According to r2SCAN meta-GGA, an O atom (neighbours Ga at 1.89 Å (which has 4 O), Ga at 1.89 Å (4 O), Ga at 1.90 Å (3 O); 5.6 Å from the defect) at an O vacancy holding one H (charge 0; as H on metal; the missing O was bonded to 3 Ga; nearest metals Ga at 1.7 Å, Ga at 1.8 Å, Ga at 2.4 Å, Ga at 3.0 Å and Ga at 3.2 Å) in amorphous Ga2O3 (remark: a learned potential made the glass; this form is never the stable one in HSE06) has a s contribution to the local spin moment in the PAW sphere of 0.012 electrons and a p contribution to the atom's net spin in its projector augmented-wave (PAW) sphere of 0.111 electrons.
According to rev-vdW-DF2, outward diffusion of N at the Pt(111) surface (the most weakly bound atom of an adsorbed layer of 4.2 N atoms/nm² (2 per cell), with the others left on the surface, from its most stable site up to 2.15 Å deep to that on the surface) (remark: not checked against measurements) has a zero-point-exclusive overall barrier height of 0.24 eV, a ΔE_ZPE (transition state minus initial state) of -0.02 eV and a kinetic prefactor (300 °C) of 7.9e+12 s⁻¹.
According to PBE0-D3(BJ)//ωB97X-D3(BJ), the gas-phase dissociative ionization e⁻ + Ir(SiH3)(CO)4 → Ir(CO)4 + SiH3⁺ + 2 e⁻ (remark: not checked against measurements) has a minimum energy thermochemically required for the reaction at 0 K of 11.04 eV.
At the RPBE level, a single Mo adatom on Mo(110) with Zr in a quarter of its top layer (remark: the same calculation in r2SCAN+rVV10 missed its lab check on metal adatoms; the added element's arrangement is assumed) shows an E_ads (vs. isolated atom, negative = bound) of -4.780 eV.
At the CCSD(T) with measured sublimation enthalpies level, the reaction Ru(dmbd)(CO)3(g) + 6 HCOOH(g) → Ru(s) + 15 CO(g) + 11 H2(g) (dmbd: 2,3-dimethylbutadiene) shows an enthalpy of reaction at 298 K of 10.89 eV.
At the LAK on r²SCAN geometries level, an O atom (bonded to 2 In and 1 Ga; to 2 In, 1 Ga and 1 Zn without the defect; 3.91 Å from the defect) at interstitial H (charge +1; as a hydroxyl; nearest metals Zn at 2.4 Å, In at 2.6 Å, Zn at 2.6 Å, Ga at 2.7 Å and In at 2.8 Å) in amorphous In-Ga-Zn oxide (In:Ga:Zn = 2:1:1) (remark: such values missed their lab check; a learned potential made the glass; includes a lasting rearrangement of the glass) shows a nuclear quadrupole coupling constant C_Q of ¹⁷O of 3.77 MHz.
According to ωB97M-V//ωB97X-D3(BJ), the gas-phase fragmentation of WF4(OH)⁺ to F⁺ and neutral WF3(OH) (remark: not checked against measurements) has a 0 K dissociation energy of 13.60 eV.
According to DFT (PBEsol), B3-type Al0.67Sc0.33N:Ti with cation-site occupancies of 12.5% Ti and 4.17% compensating vacancies (zero stress, one Al24Sc16Ti6N48 special quasirandom structure (SQS)) (remark: not checked against measurements) has a unit-cell parameter a of 4.572 angstrom.
At the HSE06 hybrid DFT level, a defect pair of a carbon atom occupying a nitrogen lattice site and a nitrogen-site vacancy (CN–VN) in wurtzite AlN (space group P6_3mc) (lowest formation energy configuration for each q) (remark: not checked against measurements) shows a charge-state +2 relaxation volume, Fermi level pinned to the valence band edge of 11.6 Å3, a charge-state +2 relaxation volume, Fermi level pinned to the conduction band edge of 25.6 Å3, a biaxial strain coefficient of the formation energy ((001) plane, tensile strain positive) in charge state +2, Fermi energy at the valence-band maximum of -105 meV/%, a lowest slope of formation energy vs. tensile strain among defect orientations, uniaxial stress along [100], charge +2, Fermi level at the valence band maximum of -42 meV/% and a max. dE_f/dε over orientations (uniaxial stress ∥ [100], tensile ε > 0, q = +2, E_F = E_VBM) of -28 meV/%.
According to ωB97M-V//PBE0-D3(BJ), the gas-phase reaction SiH3(NiPr2) → SiH4 + iPrN=CMe2 (remark: not checked against measurements) has a single-step barrier height in enthalpy at 298 K of 291.4 kJ/mol, a one-step Gibbs energy of the transition state relative to the reactants at 298 K and 1 bar of 295 kJ/mol, a one-step Gibbs energy of the transition state relative to the reactants at 500 K and 1 bar of 296 kJ/mol and a one-step Gibbs energy of the transition state relative to the reactants at 700 K and 1 bar of 297 kJ/mol.
According to r²SCAN+rVV10, the reaction O-H* + MoOCl4 → O-MoOCl3* + HCl at a full inhibitor layer of acetic acid (bound by AcOH + OH* → C2H3O2* + H2O; 3.4 per nm²) on amorphous SiO2 with 4.1 OH per nm² (1.45 nm² cell) (remark: not checked against measurements; one patch of a glass that a learned potential made; the separated products may be too high; the slab has a lower form) has an energy of the separated products relative to the separated reactants of 0.60 eV.
According to DLPNO-CCSD(T)/CBS//B3LYP-D4 plus ωB97M-V/SMD solvation, the transformation of H2O plus Si2H6 into SiH3(OH) plus SiH4 under aqueous conditions (1 M undissociated species in pure water, implicit solvent only) (remark: checked against only a few measurements) has a G(products) − G(reactants) at 25 °C of -78.4 kJ/mol.
According to LAK ΔSCF on r²SCAN geometries, a hydroxyl's O at interstitial H (charge -1; with two electrons trapped on metals) in amorphous indium-zinc oxide (1:2 In:Zn) (remark: a learned potential made the glass; without the cell's charged background, about 0.2 eV higher per unit of positive charge; most sites may ionize in a larger cell; some sites include a lasting rearrangement of the glass; most sites are probably less stable than at charge +1) has an avg. ΔBE(O 1s) (8 sites, vs. mean O BE of the defect-free film) of 1.28 eV, an O 1s chemical shift with respect to the average O 1s binding energy in the defect-free film, lowest of 8 sites of 0.70 eV and a highest of 8 site-resolved oxygen 1s binding-energy shifts, with the oxygen mean in the defect-free film taken as zero of 2.20 eV.
At the rev-vdW-DF2 level, an ordered monolayer of the carboxylic acid C9H18O2 (R-COOH → RCOO* + ½ H2, R = octyl) on bare (100) surface of TiN (3.74 molecules per square nanometre, with 1 in the computational cell) (remark: this kind of calculation missed its lab check; such tilts were far too large) shows a chain tilt angle from the surface normal of 49 degrees.
At the DFT-LDA level, Hf-substituted perovskite SrTiO3 (1 Hf on Ti sites per 4 formula units) ((111) film, 0% epitaxial strain, P1 phase, pseudocubic setting a ≤ b ≤ c) (remark: not checked against measurements; for one orientation of the dopants; omits the quantum motion that keeps real SrTiO3 non-polar; includes local shifts around the defects) shows a mean polar off-centring of titanium along the a axis of 0.019 angstrom, a mean Ti polar displacement ⟨u_b⟩ of 0.027 angstrom and an average polar displacement of Ti along c of 0.069 angstrom.
According to optB88-vdW//rev-vdW-DF2, the loss of one H atom from adsorbed NH3 to the Al/Co-terminated CoAl(110) surface, leaving NH2* and H* (remark: not checked against measurements) has a Δ_rE for separately adsorbed species of -0.42 eV.
At the DFT (PBEsol) level, Co migration by the interstitial mechanism in α-Al2O3 (space group R-3c) (path: the lowest for long-range travel within one plane, charge +1) (remark: the supercell may bias an open shell's anisotropy; not checked against measurements) shows a dE_m/dε for in-plane biaxial strain, (001) plane (ε > 0 in tension) of -92 meV/%, a minimum strain derivative of the migration barrier over orientations, uniaxial stress along [100] (tensile strain positive) of -87 meV/% and a (∂E_m/∂ε)_max over orientations, uniaxial stress along [100], tension positive of 4 meV/%.
According to PBE0-D3(BJ)//ωB97X-D3(BJ), the dissociation of gaseous Ge(OH)2 into Ge(OH) and OH (remark: not checked against measurements) has a D_0 of 4.40 eV.
According to ωB97M-V/SMD//B3LYP-D4, the first intermediate in the aqueous cleavage of the Si-O bond of Si(OSiH3)2(OH)-OSiH3 (a cluster model of SiO2) by acid hydrolysis with H3O⁺ (3 further explicit waters, etchant at 1 mol/L, associative path; at this point: adduct) has a Wiberg bond index of the Si–O bond to the leaving group of 0.61, a charge of the central Si in Knizia's intrinsic atomic orbital scheme of 1.88 e and an IAO charge on the leaving O of -1.03 e.
At the r²SCAN on r²SCAN+rVV10 geometries level, a slab model of the antipolar orthorhombic Pbca Hf0.5Zr0.5O2 (210) surface (free-standing, 5 cation layers) (indices based on a 10.0 × 5.2 × 5.1 Å unit cell, layered Hf/Zr ordering, bare surfaces) (remark: not checked against measurements) shows a surface energy σ (mean of both faces) of 1.8 J/m^2, a relative energy with the bulk monoclinic (P21/c) phase set to zero of 866.0 meV per cation, an energy of the parent bulk crystal relative to the bulk monoclinic (P21/c) phase of 41.3 meV per cation and an abs(E_vac(top face) − E_vac(bottom face)) of 0.20 eV.
According to ωB97M-V//r²SCAN+rVV10, the reaction CH3* + H* → CH4(g) (recombinative desorption) at a threefold atom at the trench's edge and the dimer atom that it bears (Ga-CH3 and As-H) on otherwise clean (001) surface of GaAs in the β2(2×4) structure (lateral cell area of 2.55 nm²) (remark: r2SCAN+rVV10 missed its lab check on barriers; a higher saddle may lie on the way; the surface rearranged as it relaxed) has an activation energy of 2.08 eV and a reverse barrier from the adsorbed products of 2.18 eV.
At the CCSD(T)//PBE0-D3(BJ) level, the gas-phase reaction AlCl2(acac) → AlCl(acac) + Cl (acac: acetylacetonato) (remark: not checked against measurements) shows a bond dissociation enthalpy, ΔH_298 of 522.0 kJ/mol.
At the HSE06 hybrid DFT level, O interstitial in 1:3:2 (In:Ga:Zn) amorphous In-Ga-Zn oxide (at a site where it rests at charge 0 as a peroxide ion, with O bonded to Zn at 2.06 Å, In at 2.16 Å, Zn at 2.17 Å, and O bonded to Zn at 1.94 Å, Zn at 1.99 Å, Fermi level at the conduction band minimum, against ½O2) (remark: a learned potential made the glass; not checked against measurements, and a related check on crystals missed; a single hole may be bound too weakly; one site in one model) shows an E_form, charge state -1 of 0.19 eV.
According to r²SCAN+rVV10, Sc/P co-doped tetragonal HfO2 (P42/nmc) with 9.38% Sc and 9.38% P on the cation sites (zero stress, one Hf26Sc3P3O64 special quasirandom structure (SQS)) (remark: not checked against measurements; the tetragonal cell is distorted, and is tetragonal only on average) has a theoretical energy band gap (counting any defect levels) of 4.9 eV.